Crystal; System; Method; Remark; Removal energy at the easiest site found, with any ligands taken from the surface [eV]
initially bare Ir(100), after adsorbing 3.4 Br per nm²; removal of one surface atom as IrBr3(g), 1.18 nm² cell; RPBE//r²SCAN+rVV10; "not checked against measurements; an upper bound"; 5.76
O/Rh(111) with 4.0 O atoms nm⁻² adsorbed on the originally clean surface; removal of one surface atom as RhO2(g), 0.75 nm² cell; r²SCAN+rVV10; "not checked against measurements; an upper bound; its electronic state is in doubt; r2SCAN+rVV10's magnetism here may be an artefact"; 7.89
initially bare Ru(10-10), after adsorbing 13.1 Cl per nm²; removal of one surface atom as RuCl4(g), 0.92 nm² cell; rev-vdW-DF2//r²SCAN+rVV10; "not checked against measurements; a rebuilt layer, which a real surface needn't reach; an upper bound; r2SCAN+rVV10's magnetism here may be an artefact"; 0.56
H-terminated Ge(100)-(2×1), one H per dimer atom, after substituting Cl for 3.1 H per nm²; removal of one surface atom as GeCl2(g), 1.28 nm² cell; HSE06//r²SCAN+rVV10; "not checked against measurements; an upper bound"; 3.72
initially bare rutile GeO2(110), after adsorbing 3.7 HBr per nm²; removal of one surface atom as H2O(g), 1.07 nm² cell; RPBE//r²SCAN+rVV10; "not checked against measurements; an upper bound; sensitive to the slab's thickness"; 2.14
HCl/hexagonal La2O3(0001) at 7.5 HCl nm⁻², from the clean surface; removal of one surface atom as H2O(g), 1.20 nm² cell; RPBE//r²SCAN+rVV10; "not checked against measurements; a rebuilt layer, which a real surface needn't reach; an upper bound"; 1.16
4H-SiC(11-20), originally bare, with an adsorbed HF density of 11.2 nm⁻²; removal of one surface atom as SiF4(g), 1.07 nm² cell; rev-vdW-DF2//r²SCAN+rVV10; "not checked against measurements; a rebuilt layer, which a real surface needn't reach; an upper bound"; 2.70
initially bare α-MoO3(010), after adsorbing 7.0 HCl per nm²; removal of one surface atom as H2O(g), 1.29 nm² cell; RPBE//r²SCAN+rVV10; "not checked against measurements; a rebuilt layer, which a real surface needn't reach; an upper bound; the slab may be too thin"; 0.38
F/Nb(110) with 13.0 F atoms nm⁻² adsorbed on the originally clean surface; removal of one surface atom as Nb(g), 0.92 nm² cell; RPBE//r²SCAN+rVV10; "not checked against measurements; an upper bound"; 7.95
(1-102)-oriented α-Al2O3 with 8.2 HBr/nm² adsorbed on a previously adsorbate-free surface; removal of one surface atom as AlBr3(g), 1.22 nm² cell; HSE06//r²SCAN+rVV10; "not checked against measurements; a rebuilt layer, which a real surface needn't reach; an upper bound"; 1.11
initially bare Si(100), with buckled dimers (p(2×2)), after adsorbing 5.1 I per nm²; removal of one surface atom as SiI(g), 1.18 nm² cell; r²SCAN+rVV10; "not checked against measurements; an upper bound"; 5.68
initially clean, siloxane-capped alpha-quartz SiO2(0001) after adsorption of 7.0 × 10¹⁴ HBr molecules/cm²; removal of one surface atom as SiBr4(g), 1.44 nm² cell; r²SCAN+rVV10; "not checked against measurements; a rebuilt layer, which a real surface needn't reach; an upper bound"; 6.07
SrO-terminated tetragonal SrTiO3(001), initially clean, with 14.9 HCl nm⁻² adsorbed; removal of one surface atom as TiCl4(g), 1.21 nm² cell; r²SCAN+rVV10; "not checked against measurements; a lower structure may exist; a rebuilt layer, which a real surface needn't reach; an upper bound"; 6.67
GaN(0001), with NH2 on three in four of the top Ga atoms and NH3 on the rest, after adsorbing 3.8 HCl per nm²; removal of one surface atom as GaCl3(g), 1.05 nm² cell; HSE06//r²SCAN+rVV10; "not checked against measurements; a rebuilt layer, which a real surface needn't reach; an upper bound; the polar slab has an unscreened field"; 2.98
diamond(100)(2×1) + 4.0 Cl/nm², adsorbed on the bare symmetric-dimer surface; removal of one surface atom as CCl2(g), 1.01 nm² cell; r²SCAN+rVV10; "not checked against measurements; an upper bound; r2SCAN+rVV10's magnetism here may be an artefact"; 9.12
I/Au(100) with 0.7 I atoms nm⁻² adsorbed on the originally clean surface; removal of one surface atom as AuI(g), 1.34 nm² cell; rev-vdW-DF2//r²SCAN+rVV10; "not checked against measurements; an upper bound"; 3.49
HCl-treated amorphous HfO2 with 1.7 HCl/nm² adsorbed on a surface that started with 6.7 OH/nm²; removal of one surface atom as H2O(g), 1.20 nm² cell; r²SCAN+rVV10; "not checked against measurements; a rebuilt layer, which a real surface needn't reach; an upper bound; one patch of a glass that a learned potential made"; 1.69
Cl-substituted a-InGaZnO4 (initially bare, 6.0 O nm⁻² replaced, 2 Cl for each); removal of one surface atom as ZnCl2(g), 1.16 nm² cell; r²SCAN+rVV10; "not checked against measurements; a rebuilt layer, which a real surface needn't reach; an upper bound; one patch of a glass that a learned potential made"; 2.34
initially clean Cu2O(111) with 9.7 adsorbed HCl molecules per nm²; removal of one surface atom as CuCl(g), 1.24 nm² cell; r²SCAN+rVV10; "not checked against measurements; a rebuilt layer, which a real surface needn't reach; an upper bound"; 2.72
anatase TiO2(001) after O-to-Br exchange of 7.0 O atoms/nm² (2 Br per O removed), starting from the clean surface; removal of one surface atom as TiBr4(g), 1.28 nm² cell; HSE06//r²SCAN+rVV10; "not checked against measurements; a rebuilt layer, which a real surface needn't reach; an upper bound; the starting surface has a lower form"; -1.11
initially bare Si0.5Ge0.5(100), with buckled dimers (p(2×2)), after adsorbing 0.8 O per nm²; removal of one surface atom as Si(g), 1.23 nm² cell; RPBE//r²SCAN+rVV10; "not checked against measurements; a rebuilt layer, which a real surface needn't reach; an upper bound; one random arrangement of the alloy"; 4.58
initially bare W(110), after adsorbing 3.5 I per nm²; removal of one surface atom as W(g), 0.85 nm² cell; rev-vdW-DF2//r²SCAN+rVV10; "not checked against measurements; an upper bound"; 10.02
initially clean cubic TaN(100) with 2.6 nm⁻² of N replaced, each by 2 O; removal of one surface atom as NO(g), 0.77 nm² cell; rev-vdW-DF2//r²SCAN+rVV10; "not checked against measurements; a rebuilt layer, which a real surface needn't reach; an upper bound; r2SCAN+rVV10's magnetism here may be an artefact; the starting surface has a lower form"; 7.70
F/Cu(100) with 3.9 F atoms nm⁻² adsorbed on the originally clean surface; removal of one surface atom as CuF(g), 1.01 nm² cell; rev-vdW-DF2//r²SCAN+rVV10; "not checked against measurements; an upper bound"; 3.36
Br/Pd(111) with 5.1 Br atoms nm⁻² adsorbed on the originally clean surface; removal of one surface atom as PdBr2(g), 0.79 nm² cell; RPBE//r²SCAN+rVV10; "not checked against measurements; an upper bound; its electronic state is in doubt; r2SCAN+rVV10's magnetism here may be an artefact"; 3.49
fluorinated bixbyite Y2O3(111) (3.1 bridging F/nm²) after adsorption of 2.1 HF/nm²; removal of one surface atom as H2O(g), 1.94 nm² cell; RPBE//r²SCAN+rVV10; "not checked against measurements; an upper bound"; 0.88
initially clean MgO(100) with 11.4 adsorbed HBr molecules per nm²; removal of one surface atom as MgBr2(g), 1.41 nm² cell; r²SCAN+rVV10; "not checked against measurements; a rebuilt layer, which a real surface needn't reach; an upper bound"; 2.40
initially bare NbN(100), after replacing 7.7 N per nm² by 3 F each; removal of one surface atom as NbF5(g), 0.78 nm² cell; RPBE//r²SCAN+rVV10; "not checked against measurements; a rebuilt layer, which a real surface needn't reach; an upper bound; r2SCAN+rVV10's magnetism here may be an artefact; the slab may be too thin"; 2.61